Simulation summary

Calculations on CuI doped to 10^15 cm⁻³ with zinc, grown at 225 °C in 10^−3 bar of hydrogen with the anion chemical potential a fraction 0.85 of the way from the anion-poor to the anion-rich limit, and subsequently annealed at 200 °C with VASP (PBEsol with hybrid band edges) (remark: hydrogen from H2 or its compound with the anion, whichever gives it the lower chemical potential) yield a log10 p (cm^-3) of 18.88 and a log10 of the compensating charge density in e/cm³ of 16.66.
With VASP (PBEsol with hybrid band edges), we obtain for SnS:Na (N_Na = 10^19.95 cm⁻³, T_growth = 500 °C, anion share = 0.98) a log10 p (cm^-3) of 19.95, an acceptor energy level of 0.00140 eV, a log10 of the compensating charge density in e/cm³ of 14.76 and a thermodynamic supersaturation of -0.112 eV.